- α-quartz SiO2 [P3221], (0001) surface, 7.3 Å film: r²SCAN+rVV10 ionization potential (IP) 8.77 eV; vs observed: SiO2 (amorphous): ionisation energy 9.4 eV
- LiCaSb [Pnma], (001) surface, 16.4 Å film: WC ionization potential (IP) 2.24 eV
- ordered Sc₀.₆In₀.₂Ga₀.₂N [Imm2], (010)-oriented surface, 4.5 Å thick film: r²SCAN+rVV10 ionization potential (IP) 4.19 eV
- HgI₂, 2D form: DFT-LDA ionization potential (IP) 6.57 eV
- SnTe₂ [Pa-3], (110)-oriented surface, 7.9 Å thick film: r2SCAN meta-GGA (remark: doubtful: the cells may differ in a second way, such as a distortion that only some of them made, so their differences needn't come from the stated change) ionization potential (IP) 4.49 eV
- SrBaSi [Pnma], (100)-oriented surface, 4.2 Å thick film: DFT (PBEsol) ionization potential (IP) 2.26 eV
- Mo₂VTiN₄ [P-6m2], (11-20)-oriented surface, 5.6 Å thick film: HSE12 ionization potential (IP) 3.95 eV
- Pb₄CaS₅ [Immm], (100)-oriented surface, 8.3 Å thick film: HSEsol ionization potential (IP) 4.91 eV
- Sc₂S₂Se [Immm], (100)-oriented surface, 14.9 Å thick film: r2SCAN meta-GGA ionization potential (IP) 5.35 eV
- LiOsF6 [R-3], (10-10) surface, 4.6 Å film: r2SCAN meta-GGA ionization potential (IP) 7.99 eV
- ZrPbO₃ [P2₁/c], (110)-oriented surface, 8.7 Å thick film: r²SCAN+rVV10 ionization potential (IP) 5.11 eV
- Pb3S2Se [P21/m], (010) surface, 12.0 Å film: r²SCAN+rVV10 ionization potential (IP) 4.62 eV
- BaZn2Sb2 [P-3m1], (11-20) surface, 6.8 Å film: DFT (PBEsol) ionization potential (IP) 3.51 eV
- AlVO₃ [P2₁/m], (100)-oriented surface, 14.7 Å thick film: vdW-DF2 (remark: not the ground state) ionization potential (IP) 5.00 eV
- ordered Cd₀.₅Zn₀.₅S₀.₅Se₀.₅ [Pmn2₁], (100)-oriented surface, 6.1 Å thick film: HISS ionization potential (IP) 6.87 eV
- Rb₂SiH₅F [I4mm], (100)-oriented surface, 11.4 Å thick film: revTPSS ionization potential (IP) 4.63 eV